First-principles data

With r²SCAN, we obtain for an Al-on-Zr antisite defect in Zr4Al3 (P6/mmm, hexagonal) (Zr 2d site) a relaxation volume (189-site supercell) of -6.2 Å³, a distance from the defect atom to the nearest Zr atom of 3.12 Å and a Bader charge of the Al defect atom of -0.39 e.

Calculations on a Hf-on-Mg substitution in MgO (Fm-3m, cubic) (most favourable atomic arrangement for each defect charge) with r²SCAN (remark: not checked against measurements) yield a relaxation volume (charge +1, Fermi level at the valence band top) of 8.6 Å³ and a relaxation volume (charge +1, Fermi level at the conduction band bottom) of 18.5 Å³.

Calculations on a vacancy of N next to interstitial H in Si2N2O (Cmc21) (in its lowest form at each charge) with DD-r2SCAN (remark: not checked against measurements) yield a relaxation volume (charge -2, Fermi level at the valence band top) of 4.1 Å³, a relaxation volume (charge -2, Fermi level at the conduction band bottom) of -16.1 Å³, a slope of the formation energy with tensile biaxial strain in the (001) plane (charge -2, Fermi level at the valence band top) of 17 meV/% and a slope of the formation energy with tensile strain under uniaxial stress along [100] (charge -2, Fermi level at the valence band top) of -128 meV/%.

With r²SCAN, we obtain for a Cd-on-Al substitution in corundum (Al2O3) (most favourable atomic arrangement for each defect charge) (remark: not checked against measurements) a relaxation volume (charge +1, Fermi level at the valence band top) of 10.9 Å³ and a relaxation volume (charge +1, Fermi level at the conduction band bottom) of 18.8 Å³.

Calculations on a H interstitial in Mo (Im-3m, cubic) (most favorable position, H 4-fold coordinated by Mo) with r²SCAN (remark: rough, from a coarse k-mesh) yield a relaxation volume of 2.8 Å³.

With r²SCAN, we obtain for a Fe-on-La substitution in A-type La2O3 (most favourable atomic arrangement for each defect charge) (remark: not checked against measurements) a relaxation volume (charge 0) of -3.3 Å³.

Calculations on Pb on Si's site at the intrinsic stacking fault on (111) in SiC (F-43m, cubic) (charge state 0) with r2SCAN (VASP) yield a relaxation volume (far from the fault) of 12.4 Å³.

Calculations on an Ag-on-Ti substitution in TiSi2 (Fddd, orthorhombic) (a < b < c) with r²SCAN yield a relaxation volume (192-site supercell) of 4.4 Å³, a distance from the defect atom to the nearest Si atom of 2.63 Å and a Bader charge of the Ag defect atom of -0.28 e.

With r2SCAN (VASP), we obtain for Sb on Si's site at the extrinsic stacking fault on (111) in Si (Fd-3m) (charge 0, with its carrier, as in a heavily doped crystal) a relaxation volume (far from the fault) of 9.6 Å³.

With HSE, we obtain for a Ge interstitial in InGaZnO4 (P2/m, monoclinic) (ordered cations, minimum-energy point on the diffusion path) (remark: a rival form or path lies close; not checked against measurements) a relaxation volume (charge +2, Fermi level at the valence band top) of 29.6 Å³ and a relaxation volume (charge +2, Fermi level at the conduction band bottom) of 37.0 Å³.

Calculations on a Cl interstitial in monoclinic Ga2O3 (in the most stable geometry along its diffusion pathway) with HSE (remark: a rival form or path lies close; not checked against measurements) yield a relaxation volume (charge -1, Fermi level at the valence band top) of 17.5 Å³ and a relaxation volume (charge -1, Fermi level at the conduction band bottom) of 10.1 Å³.

Calculations on Cl on O's site in monoclinic ZrO2 (P21/c) (in its lowest form at each charge) with DD-r2SCAN (remark: not checked against measurements) yield a relaxation volume (charge -1, Fermi level at the valence band top) of 7.1 Å³, a relaxation volume (charge -1, Fermi level at the conduction band bottom) of 6.8 Å³, a slope of the formation energy with tensile biaxial strain in the (001) plane (charge -1, Fermi level at the valence band top) of -293 meV/% and a slope of the formation energy with tensile strain under uniaxial stress along [100] (charge -1, Fermi level at the valence band top) of -63 meV/%.

Calculations on a vacancy of Cu in Cu (Fm-3m) with RPBE (remark: the same calculation in PBEsol missed its lab check) yield a relaxation volume of -3.9 Å³, a slope of the formation energy with tensile biaxial strain in the (111) plane of 40 meV/% and a slope of the formation energy with tensile strain under uniaxial stress along [100] of 6 meV/%.

Calculations on Rh on Ru's site at the intrinsic stacking fault on (111) in Ru (Fm-3m, cubic) with r2SCAN (VASP) yield a relaxation volume (far from the fault) of 0.1 Å³.

Calculations on N on O's site next to a vacancy of O in monoclinic HfO2 (P21/c) (in the lowest form on its migration path) with r²SCAN (remark: a rival form or path lies close; not checked against measurements) yield a relaxation volume (charge -1, Fermi level at the valence band top) of 1.4 Å³ and a relaxation volume (charge -1, Fermi level at the conduction band bottom) of 0.5 Å³.

With DD-r2SCAN, we obtain for a vacancy–W defect pair (V_Hf–W_Hf) in HfZrO4 (Pc, monoclinic) (atomically ordered alloy, global-minimum geometry for each charge state q) (remark: not checked against measurements) a relaxation volume (charge -2, Fermi level at the valence band top) of 3.5 Å³, a relaxation volume (charge -2, Fermi level at the conduction band bottom) of -0.9 Å³, a slope of the formation energy with tensile biaxial strain in the (001) plane (charge -2, Fermi level at the valence band top) of -30 meV/% and a slope of the formation energy with tensile strain under uniaxial stress along [100] (charge -2, Fermi level at the valence band top) of 16 meV/%.

With DD-r2SCAN, we obtain for a vacancy–B defect pair (V_N–B_Al) in wurtzite AlN (P6_3mc, hexagonal) (most favourable atomic arrangement for each defect charge) (remark: not checked against measurements) a relaxation volume (charge +1, Fermi level at the valence band top) of -8.3 Å³, a relaxation volume (charge +1, Fermi level at the conduction band bottom) of -1.3 Å³, a slope of the formation energy with tensile biaxial strain in the (001) plane (charge +1, Fermi level at the valence band top) of 221 meV/%, a slope of the formation energy with tensile strain under uniaxial stress along [100] (charge +1, Fermi level at the valence band top, minimum over orientations) of 36 meV/% and a slope of the formation energy with tensile strain under uniaxial stress along [100] (charge +1, Fermi level at the valence band top, maximum over orientations) of 164 meV/%.

With GGA-PBEsol, we obtain for Ag on Fe's site in bcc Fe (Im-3m) (remark: the same calculation in RPBE missed its lab check) a relaxation volume of 6.2 Å³, a slope of the formation energy with tensile biaxial strain in the (110) plane of -108 meV/% and a slope of the formation energy with tensile strain under uniaxial stress along [100] of -27 meV/%.

With r²SCAN, we obtain for a Si vacancy in LuSi (Cmcm, orthorhombic) a relaxation volume (96-site supercell) of -0.2 Å³.

With r²SCAN, we obtain for a vacancy–N defect pair (V_As–N_As) in zinc-blende GaAs (F-43m, cubic) (most favourable atomic arrangement for each defect charge) a relaxation volume (charge +3, Fermi level at the valence band top) of -3.7 Å³, a relaxation volume (charge +3, Fermi level at the conduction band bottom) of 49.5 Å³, a slope of the formation energy with tensile biaxial strain in the (001) plane (charge +3, Fermi level at the valence band top, minimum over orientations) of -30 meV/%, a slope of the formation energy with tensile biaxial strain in the (001) plane (charge +3, Fermi level at the valence band top, maximum over orientations) of 43 meV/%, a slope of the formation energy with tensile strain under uniaxial stress along [110] (charge +3, Fermi level at the valence band top, minimum over orientations) of -41 meV/% and a slope of the formation energy with tensile strain under uniaxial stress along [110] (charge +3, Fermi level at the valence band top, maximum over orientations) of 26 meV/%.

Calculations on a Nb interstitial in CoSi2 (Fm-3m, cubic) with r²SCAN yield a relaxation volume (192-site supercell) of 17.9 Å³, a distance from the defect atom to the nearest Si atom of 2.51 Å and a Bader charge of the Nb defect atom of 1.00 e.

With r²SCAN, we obtain for an O interstitial in Pt (Fm-3m, cubic) (most favorable position, O 4-fold coordinated by Pt) (remark: run without spin, though r2SCAN would give the crystal moments; rough, from a coarse k-mesh) a relaxation volume of 13.2 Å³.

Calculations on C on O's site next to interstitial H in α-quartz SiO2 (P3221) (in its lowest form at each charge) with HSE (remark: not checked against measurements) yield a relaxation volume (charge -1, Fermi level at the valence band top) of 14.0 Å³, a relaxation volume (charge -1, Fermi level at the conduction band bottom) of -2.8 Å³, a slope of the formation energy with tensile biaxial strain in the (001) plane (charge -1, Fermi level at the valence band top) of -65 meV/%, a slope of the formation energy with tensile strain under uniaxial stress along [100] (charge -1, Fermi level at the valence band top, minimum over orientations) of -49 meV/% and a slope of the formation energy with tensile strain under uniaxial stress along [100] (charge -1, Fermi level at the valence band top, maximum over orientations) of -22 meV/%.

Calculations on an As vacancy in zinc-blende AlAs (F-43m, cubic) (most favourable atomic arrangement for each defect charge) with r²SCAN (remark: not checked against measurements) yield a relaxation volume (charge -1, Fermi level at the valence band top) of -24.0 Å³, a relaxation volume (charge -1, Fermi level at the conduction band bottom) of -20.9 Å³, a slope of the formation energy with tensile biaxial strain in the (001) plane (charge -1, Fermi level at the valence band top, minimum over orientations) of 29 meV/%, a slope of the formation energy with tensile biaxial strain in the (001) plane (charge -1, Fermi level at the valence band top, maximum over orientations) of 300 meV/%, a slope of the formation energy with tensile strain under uniaxial stress along [110] (charge -1, Fermi level at the valence band top, minimum over orientations) of 14 meV/% and a slope of the formation energy with tensile strain under uniaxial stress along [110] (charge -1, Fermi level at the valence band top, maximum over orientations) of 148 meV/%.